Simulation summary

aqueous cleavage of the Si-N bond of Si(OH)3-NHSiH3 (a cluster model of silicon nitride) by NH2OH (by its O), 3 additional explicit water molecules, 1 M etchant, associative mechanism
functional: B3LYP-D4/C-PCM
remark: this method missed its lab check; ωB97M-V's Si-N barriers are far below those from measured etch rates
Gibbs energy rise at 25 °C (between the two points that set ωB97M-V's barrier): 79.9 kJ/mol

monoclinic HfO2(-111) fluorinated to 18.3 F atoms/nm², surface Hf atom (bonded to 5 F and 2 O, and to N of the adsorbate; 1.0 Å below the adsorbate-free surface's top heavy atom) beside intact adsorbed Hf(NMe2)4, coverage 0.76 × 10¹⁴ cm⁻²
functional: HSE06 ΔSCF on r2SCAN+rVV10 geometries
remark: its lab check passed, but had no case like this; the surface is metastable, as it has a lower form; its calibration, in a metal, may not carry over; a bond of the surface opens; less sure, as electrons probably drifted into a level that the hole pulls down; less sure for a transition metal in a compound
core-level Hf 4f7/2 binding energy (from the vacuum level of the adsorbate-free surface, calibrated to one measured line): 25.39 eV

adsorbed SiH3(NiPr2) on clean AlN(10-10), coverage 1.08 per nm², reacted: split into SiC6H16N (on Al and N) and H (on Al), 1 Si-H bond opened
functional: RPBE-D3//r2SCAN+rVV10
remark: not checked against measurements; other products may be lower
reactive adsorption energy from the gas (negative if exothermic): -3.29 eV

amorphous InGaZnO4 with a low mass density of 4.75 g cm⁻³, H atom (of a hydroxyl; nearest O at 0.973 and 2.43 Å; its O has Ga at 1.92 Å (which has 4 O), In at 2.15 Å (5 O)) at interstitial H (charge +1; as a hydroxyl; nearest metals Ga at 2.6 Å, In at 2.8 Å, Ga at 2.9 Å, Zn at 3.0 Å and Zn at 3.4 Å)
functional: r2SCAN
remark: such values missed their lab check, which had only other elements; a learned potential made the glass
quadrupole coupling C_Q of ²H: 0.277 MHz
field-gradient asymmetry η: 0.03

product complex of the gas-phase reaction HfCp2Cl2 + HOSiH2OSiH2OH → Hf(OSiH2OSiH2OH)CpCl2 + CpH, singlet; second reactant: a molecular model of a pair of neighbouring silanols; surface modeled: silica
functional: PBE0-D3(BJ)//ωB97X-D3(BJ)
remark: not checked against measurements
enthalpy at 298 K relative to the separated reactants: -61.2 kJ/mol

amorphous ternary oxide containing indium and zinc in a mole ratio of 1 to 3, Zn atom (neighbours O at 1.97, 1.98, 1.99 and 2.04 Å; H at 1.76 Å; nearest metal Zn at 2.77 Å; 1.76 Å from the defect) at interstitial H (charge 0; as H on metal; nearest metals Zn at 1.8 Å, Zn at 1.8 Å, Zn at 2.4 Å, Zn at 3.0 Å and Zn at 3.1 Å)
functional: r2SCAN
remark: a learned potential made the glass; the structure isn't a minimum in HSE06; the isotropic part lacks core polarization; this form is never the stable one in HSE06
isotropic ⁶⁷Zn hyperfine coupling: -52.3 MHz
principal ⁶⁷Zn hyperfine value (smallest in size): -35.9 MHz
principal ⁶⁷Zn hyperfine value (middle in size): -52.9 MHz
principal ⁶⁷Zn hyperfine value (largest in size): -67.9 MHz

Si–O bond scission by water in the aqueous phase for silicon oxynitride modeled as the Si(NHSiH3)(OSiH3)(OH)-OSiH3 cluster, neat H₂O, associative path, 3 added explicit H₂O
functional: ωB97M-V/SMD//B3LYP-D4
remark: this method missed its lab check
Gibbs energy barrier at 25 °C (largest rise from the reactants or any minimum reached first): 82.7 kJ/mol
log10 of the Eyring rate per bond in s⁻¹ (25 °C, in pure water): -1.7

butanal adsorbed on Si0.5Ge0.5(100)-(2×1), with one H on each dimer atom, coverage 0.82 × 10¹⁴ cm⁻², molecular state
functional: r2SCAN+rVV10
remark: one random arrangement of the alloy; at best metastable, as a reacted form is lower in r2SCAN+rVV10
net Bader charge on the adsorbate: -0.05 e
vacuum level shift on adsorption: -0.60 eV

Ruddlesden-Popper Sr3Ti2O7 with 2 Ti replaced by Hf per 2 formula units, lowest arrangement found, stress-free, space group Cc, the ideal Ruddlesden-Popper cell's axes a ≤ b
functional: PBEsol
remark: not checked against measurements; the cell is polar, so this may be a frozen ferroelectric's response; includes local shifts around the defects
ionic polarization from formal charges: 8.4 μC/cm²

heavily Bi-doped Si3Ge (P-4m2) with 0.694% substitution on the Si sublattice (2.5×10²⁰ cm⁻³), ordered alloy, periodic array of neutral dopants, site beside 2 Si and 2 Ge, at the undoped r2SCAN lattice, site symmetry mm2, no spin-orbit coupling
functional: r2SCAN
remark: the same calculation in HSE06 missed its lab check; another form is close in energy, and other methods may prefer it; the sampled k-points may miss some valleys
Fermi level above the valence band edge: 0.792 eV
optical effective mass of the electrons: 0.439 m_e
unscreened plasma energy: 0.888 eV

reaction TiF4* + Si* → TiF3* + SiF* on Si-terminated C54-TiSi2(111) precovered with 8.8 Si per nm², periodic surface cell of 1.36 square nanometres
functional: r2SCAN+rVV10//rev-vdW-DF2
remark: this method puts whole depositions too far uphill
reaction energy (each species adsorbed separately): -0.34 eV

am-TeO2
functional: r2SCAN on r2SCAN+rVV10 cells
remark: a learned potential made the glass
static dielectric constant: 24.56
electronic dielectric constant: 4.49

gas-phase reaction Zn(acac)2(py) → Zn(acac)2 + pyridine, acac: acetylacetonato, py: pyridine
functional: PBE0-D3(BJ)
remark: not checked against measurements
bond dissociation enthalpy at 298 K: 41.5 kJ/mol
reaction entropy at 298 K and 1 bar: 154 J/(mol K)

the reaction SiCl3OCH(CH2N(CH3)2)(CH3)* → dmap* + SiCl3* on Ni-terminated δ-Ni2Si(100) (axes b < a < c), dmap: 1-dimethylamino-2-propoxide
functional: harmonic transition-state theory on RPBE//rev-vdW-DF2
remark: it probably has a faster way to split; DFT didn't follow the whole path
log10 of the forward rate constant in s⁻¹ (200 °C): -0.4
log10 of the forward rate constant in s⁻¹ (300 °C): 1.8
log10 of the forward rate constant in s⁻¹ (400 °C): 3.4
log10 of the backward rate constant in s⁻¹ (300 °C, per site at unit coverages): -3.1
log10 of the reaction probability per collision from the gas (300 °C): -17.7

Cu(111) (clean surface), reaction Mo(MeCp)(CO)2(NO) → Mo(MeCp)(CO)2* + NO* (Mo(MeCp)(CO)2(NO) = dicarbonyl(methylcyclopentadienyl)(nitrosyl)molybdenum), at a gas pressure of 10 Pa, in a 0.88 nm² simulation cell
functional: transition-state theory on r2SCAN+rVV10
remark: this method missed its lab check on sticking probabilities; a structure isn't fully relaxed; the product can fall back, so it assumes a further step that takes 1 s
log10 of the net rate per site in s⁻¹, ignoring competing reactions (150 °C): 0.4
log10 of the net rate per site in s⁻¹, ignoring competing reactions (250 °C): -2.0
log10 of the net rate per site in s⁻¹, ignoring competing reactions (350 °C): -4.0
log10 of the net rate per site in s⁻¹, ignoring competing reactions (450 °C): -5.4

layer of adsorbed AlF on aluminum-terminated Al3Ti (110), periodic surface cell of 1.4 square nanometres
functional: RPBE//rev-vdW-DF2
remark: not checked against measurements; at best metastable in rev-vdW-DF2
mean adsorption energy per adsorbate (negative if bound) (10.7 per nm²): -1.49 eV
mean adsorption energy per adsorbate (negative if bound) (12.9 per nm²): -1.35 eV